* Ag₄Al₃ (No. 160): PBEsol mean atomic volume 16.3 Å3/atom
* Sr₂Bi₂O₂S₃ (No. 12): MACE-MPA-0 (machine-learned potential) mean atomic volume 23.6 Å3/atom